Calculated properties

O2 adsorbed on bare Ir(111), coverage 0.98 per nm², intact
functional: rev-vdW-DF2
remark: the same calculation in r2SCAN+rVV10 missed its lab check
adsorption energy (negative if bound): -1.46 eV

SiH4 adsorbed on hydroxylated monoclinic ZrO2(-111), with 2.3 terminal OH, 2.3 bridging OH and 2.3 H2O per nm², coverage 0.75 per nm², intact
functional: rev-vdW-DF2//r²SCAN+rVV10
remark: not checked against measurements
adsorption energy (negative if bound): -0.30 eV

TiBr₄ adsorption on Si(100)-2×1 with a single Cl on each atom of every dimer, coverage 0.85 per nm², intact
functional: ωB97M-V//r²SCAN+rVV10
remark: not checked against measurements
adsorption energy (negative if bound): -0.41 eV

Mo(C₆H₆)₂ adsorbed on the clean Cu₂O(111) surface, coverage 0.81 per nm², intact
functional: RPBE-D3//r²SCAN+rVV10
remark: not checked against measurements; at best metastable, as a reacted form is lower in r2SCAN+rVV10
adsorption energy (negative if bound): -1.35 eV

N₂ adsorbed on the clean RuAl(110) surface, coverage 1.00 per nm², intact
functional: rev-vdW-DF2
remark: the same calculation in r2SCAN+rVV10 missed its lab check
adsorption energy (negative if bound): -0.93 eV

C₂H₂ on the (0001) surface of ruthenium precovered with 3.9 oxygen atoms per nm², 1.02 nm² cell
functional: r²SCAN+rVV10//rev-vdW-DF2
remark: the same calculation in rev-vdW-DF2 missed its lab check on clean surfaces
adsorption energy E_ads (negative = bound): -2.88 eV
weakening of adsorption relative to the clean surface (positive if weaker): 0.61 eV

Co(EtCp)2 adsorbed on α-cristobalite SiO2(101) with 4.9 single silanols per nm², coverage 0.61 per nm², intact
functional: RPBE-D3//r²SCAN+rVV10
remark: the same calculation in r2SCAN+rVV10 missed its lab check
adsorption energy (negative if bound): -0.79 eV

HfCl4 adsorbed on bare wurtzite ZnO(10-10), coverage 0.75 per nm², intact
functional: RPBE-D3//r²SCAN+rVV10
remark: not checked against measurements
adsorption energy (negative if bound): -3.36 eV

AlMeCl2 adsorbed on bare anatase TiO2(101), coverage 0.86 per nm², intact
functional: rev-vdW-DF2//r²SCAN+rVV10
remark: not checked against measurements; counts from the monomer, though the vapour can be largely dimers
adsorption energy (negative if bound): -2.24 eV

GaCl₃ on amorphous Al₂O₃ with 7.2 OH/nm², coverage 0.90 per nm², intact
functional: rev-vdW-DF2//r²SCAN+rVV10
remark: not checked against measurements; one small patch, and a learned potential made the glass; counts from the monomer, though the vapour can be largely dimers; the surface is metastable, as it has a lower form; a bond of the surface opens
adsorption energy (negative if bound): -1.87 eV

Si₃H₈ on Ni/Si-terminated NiSi(111) in the presence of preadsorbed silicon (2.6 × 10¹⁴ atoms/cm²), 1.16 nm² cell
functional: rev-vdW-DF2
remark: this method missed its lab check on clean surfaces
adsorption energy E_ads (negative = bound): -0.52 eV

Cl adatom on Mo(321) precovered with 7.2 Cl atoms per nm², 1.11 nm² cell
functional: RPBE//rev-vdW-DF2
remark: the same calculation in rev-vdW-DF2 missed its lab check on clean surfaces
adsorption energy E_ads (negative = bound): -3.25 eV
weakening of adsorption relative to the clean surface (positive if weaker): 1.02 eV

SiF₄ on the mixed cobalt/silicon-terminated CoSi (100) surface
functional: rev-vdW-DF2
remark: this method missed its lab check
adsorption energy E_ads (negative = bound): -0.23 eV
reaction energy to form it from the gases HF, SiH₄ and H₂: -5.38 eV

Ta(NtBu)(NEt2)3 adsorbed on bare Co(0001), coverage 0.68 per nm², intact
functional: r²SCAN+rVV10
remark: this method missed its lab check; partly dissociated, with a bond stretched by over 18%
adsorption energy (negative if bound): -2.07 eV

hexafluoroacetylacetone (enol) adsorbed on θ-TaN(0001), with a full layer of NH in the places of the next N, coverage 1.12 per nm², intact
functional: rev-vdW-DF2
remark: not checked against measurements; an idealized termination
adsorption energy (negative if bound): -0.71 eV

atomic fluorine on the bare Ni(111) surface, coverage 1.20 per nm²
functional: r²SCAN+rVV10
remark: this method missed its lab check
adsorption energy (negative if bound): -4.30 eV
energy of adsorption from half an isolated F₂ molecule: -3.44 eV